First-principles data

According to r2SCAN+D3(BJ), Bi4Sb2Se4S2Te3 (space group P-1, No. 2) has a ΔEf of -0.30 eV atom⁻¹. At the r2SCAN+SOC level, Hf3In5 (space group Cmmm, No. 65) (remark: doubtful: it includes the strain energy of another functional's geometry) shows a ΔEf of -0.20 eV atom⁻¹. According to vdW-DF2, Hf3Zn3N (space group Fd-3m, No. 227) (remark: doubtful: it includes the strain energy of another functional's geometry) has a ΔEf of -0.56 eV atom⁻¹. At the HSE06 level, Ti2RuSi2 (space group P4/mbm, No. 127) (remark: doubtful: it includes the strain energy of another functional's geometry) shows a ΔEf of -0.91 eV atom⁻¹. At the LDA level, TiAs (space group P213, No. 198) (remark: doubtful: it includes the strain energy of another functional's geometry) shows a ΔEf of -0.93 eV atom⁻¹. Experimentally, TiAs (P63/mmc) has a formation enthalpy of -35.8 kcal/mol (298 K). According to PBEsol, Au8Sn (space group I4/mmm, No. 139) has a ΔEf of -0.02 eV atom⁻¹. According to r2SCAN, Ru5Pt (space group P-6m2, No. 187) has a ΔEf of 0.01 eV atom⁻¹. According to HSE06, La4In2O (space group I4/mmm, No. 139) has a ΔEf of -1.19 eV atom⁻¹.